Calculated properties

PBEsol+D3(BJ) gives the (110) surface of GaGe2Sb (I-42d) (10.4 Å film) a work function of 4.44 eV. HSE06 predicts that the (1 0 0) facet of Ti2Al3 (No. 139) (film thickness 5.6 Å) has a work function of 3.50 eV. LDA gives the (311) surface of Pu3Ga (Pm-3m) (4.0 Å film) (remark: not the ground state) a work function of 3.44 eV. HSE06 gives a (110) film of ScPtGaAl (about 12 Å thick (on the ordered crystal's own axes), with Zr for the outermost Sc) a work function of 3.52 eV. HSE06 predicts that the (1 1 0) facet of ScTiCu4Al2 (No. 141) (film thickness 8.6 Å) has a work function of 4.22 eV. PBEsol predicts that the (1 1 0) facet of Mg4La2AuAg (No. 38) (film thickness 4.0 Å) has a work function of 2.72 eV. PBEsol gives a slab cut parallel to the (110) plane of AuZn2Ga (approximately 7 Å thick, with Hf on the outermost Au sites) a work function of 3.82 eV. LDA gives the (100) surface of HfTiZnGa (I-4m2) (6.2 Å film) a work function of 4.14 eV.